## PtNi, (001)-oriented film, ca. 8 Å thick, outermost nickel exchanged for ruthenium
GAM results
remark: doubtful
D(E) averaged from about 0.2 eV below to about 0.2 eV above E$_F$: 1.061 states/eV per atom

## RuIrO4 (I41md), (110) surface, 8.9 Å film
optPBE-vdW results
D(E) averaged from about 0.2 eV below to about 0.2 eV above E$_F$: 0.778 states/eV per atom

## BaRu2O6 (Pbam), (100) surface, 9.0 Å film
DFT-PBEsol results
D(E) averaged from about 0.2 eV below to about 0.2 eV above E$_F$: 0.537 states/eV per atom

## ReTaSi (P$\bar{6}$2m)
DFT-r2SCAN results
D(E) averaged from about 0.2 eV below to about 0.2 eV above E$_F$: 0.621 states/eV per atom

## Pt$_3$Hf$_2$ (001) surface (I4/mmm), thickness t = 21.8 Å
DFT-PBEsol results
D(E) averaged from about 0.2 eV below to about 0.2 eV above E$_F$: 0.672 states/eV per atom

## Au2PdSn (I-4m2), (100) surface, 8.2 Å film
DFT (LDA) results
remark: doubtful
D(E) averaged from about 0.2 eV below to about 0.2 eV above E$_F$: 0.468 states/eV per atom

## GaPdY (001) surface (Pnma), thickness t = 15.0 Å
SOGGA results
D(E) averaged from about 0.2 eV below to about 0.2 eV above E$_F$: 0.616 states/eV per atom

## AlTa (001) surface (I4$_1$/amd), thickness t = 10.7 Å
DFT-PBEsol results
D(E) averaged from about 0.2 eV below to about 0.2 eV above E$_F$: 0.574 states/eV per atom

## Sn$_2$Ca$_4$N, (001)-oriented film, ~7 Å thick, indexed on the ordered crystal's axes, outermost Ca replaced by Sr
MS-PBEl results
D(E) averaged from about 0.2 eV below to about 0.2 eV above E$_F$: 0.677 states/eV per atom

## PtRhGe (110) surface (F$\bar{4}$3m), thickness t = 6.1 Å
r2SCAN+SOC results
D(E) averaged from about 0.2 eV below to about 0.2 eV above E$_F$: 0.780 states/eV per atom

## Al$_5$AgW$_2$Ti (010) surface (Fmm2), thickness t = 20.2 Å
WC results
D(E) averaged from about 0.2 eV below to about 0.2 eV above E$_F$: 0.708 states/eV per atom

## ZnCoSrP (P4/nmm)
DFT-PBEsol results
D(E) averaged from about 0.2 eV below to about 0.2 eV above E$_F$: 0.616 states/eV per atom
spin polarization near the Fermi level: 20.20 %
largest local spin magnetic moment μ$_{spin}$: 0.281 μ_B

## Ni$_2$Co$_3$ (10$\bar{1}$1) surface (R$\bar{3}$m), thickness t = 6.3 Å
DFT-r2SCAN results
D(E) averaged from about 0.2 eV below to about 0.2 eV above E$_F$: 0.962 states/eV per atom
spin polarization near the Fermi level: -69.60 %
largest local spin magnetic moment μ$_{spin}$: 2.061 μ_B

## Pd4Au3 (Immm), (110) surface, 11.4 Å film
r2SCAN+D3(BJ)-ATM results
D(E) averaged from about 0.2 eV below to about 0.2 eV above E$_F$: 1.222 states/eV per atom

## Ru3RhAl4 (I4/mmm), (100) surface, 8.4 Å film
DFT (LDA) results
D(E) averaged from about 0.2 eV below to about 0.2 eV above E$_F$: 0.746 states/eV per atom

## Pt2B, (10-11) film, about 10 Å thick, with Ni for the outermost Pt
WC results
D(E) averaged from about 0.2 eV below to about 0.2 eV above E$_F$: 0.394 states/eV per atom

## FeMn$_3$Hf$_2$ (10$\bar{1}$0) surface (P6$_3$/mmc), thickness t = 8.3 Å
DFT-PBEsol results
D(E) averaged from about 0.2 eV below to about 0.2 eV above E$_F$: 1.219 states/eV per atom
spin polarization near the Fermi level: 5.79 %
largest local spin magnetic moment μ$_{spin}$: 3.068 μ_B

## Ag$_5$Pd$_2$La$_4$ (001) surface (P2/m), thickness t = 8.9 Å
DFT-PBEsol results
D(E) averaged from about 0.2 eV below to about 0.2 eV above E$_F$: 0.802 states/eV per atom

## Sc3Ru3Ge2Si (P-62m), (10-10) surface, 17.9 Å film
DFT-PBEsol results
D(E) averaged from about 0.2 eV below to about 0.2 eV above E$_F$: 0.428 states/eV per atom

## GaPt$_2$Mg$_4$Si (P$\bar{6}$m2)
DFT-r2SCAN results
D(E) averaged from about 0.2 eV below to about 0.2 eV above E$_F$: 0.150 states/eV per atom

## Co$_2$TiSi, (110)-oriented film, ca. 8 Å thick, outermost cobalt exchanged for iron
DFT-r2SCAN results
remark: doubtful
D(E) averaged from about 0.2 eV below to about 0.2 eV above E$_F$: 0.716 states/eV per atom

## Sn$_2$Sc$_2$Mg (P4/mbm)
DFT-HSE06 results
D(E) averaged from about 0.2 eV below to about 0.2 eV above E$_F$: 0.300 states/eV per atom

## Ag6Al (I4/mmm), (101) surface, 8.7 Å film
DFT (LDA) results
remark: doubtful
D(E) averaged from about 0.2 eV below to about 0.2 eV above E$_F$: 0.314 states/eV per atom

## RhW, (110)-oriented film, approximately 8 Å thick, {100} in cubic notation, with nickel replacing the outermost rhodium
DFT-PBEsol results
D(E) averaged from about 0.2 eV below to about 0.2 eV above E$_F$: 0.735 states/eV per atom

## Sn$_4$AuPd$_2$ (110) surface (C2/m), thickness t = 3.7 Å
vdW-DF-cx results
D(E) averaged from about 0.2 eV below to about 0.2 eV above E$_F$: 0.643 states/eV per atom

## CuNiRu (010) surface (Imm2), thickness t = 3.6 Å
DFT (LDA) results
D(E) averaged from about 0.2 eV below to about 0.2 eV above E$_F$: 1.751 states/eV per atom
spin polarization near the Fermi level: -5.94 %
largest local spin magnetic moment μ$_{spin}$: 0.383 μ_B

## WHfO$_4$ (100) surface (I4$_1$md), thickness t = 10.2 Å
DFT-HSE06 results
D(E) averaged from about 0.2 eV below to about 0.2 eV above E$_F$: 0.206 states/eV per atom

## Al$_3$PdSr (100) surface (I4mm), thickness t = 10.8 Å
DFT-PBEsol results
remark: doubtful
D(E) averaged from about 0.2 eV below to about 0.2 eV above E$_F$: 0.543 states/eV per atom

## Al$_5$PdCo$_4$ (P4/mmm)
BEEF-vdW results
D(E) averaged from about 0.2 eV below to about 0.2 eV above E$_F$: 0.366 states/eV per atom

## CoIr$_2$Ru$_3$ (10$\bar{1}$0) surface (P$\bar{3}$m1), thickness t = 9.2 Å
DFT (LDA) results
D(E) averaged from about 0.2 eV below to about 0.2 eV above E$_F$: 1.416 states/eV per atom
spin polarization near the Fermi level: -6.25 %
largest local spin magnetic moment μ$_{spin}$: 1.313 μ_B

## InCe$_2$ (11$\bar{2}$0) surface (P6$_3$/mmc), thickness t = 5.4 Å
DFT-r2SCAN results
D(E) averaged from about 0.2 eV below to about 0.2 eV above E$_F$: 1.536 states/eV per atom
largest local spin magnetic moment μ$_{spin}$: 0.781 μ_B

## CuCo$_6$ (001) surface (C2/m), thickness t = 14.7 Å
DFT-HSE06 results
D(E) averaged from about 0.2 eV below to about 0.2 eV above E$_F$: 0.263 states/eV per atom
spin polarization near the Fermi level: -20.42 %
largest local spin magnetic moment μ$_{spin}$: 2.187 μ_B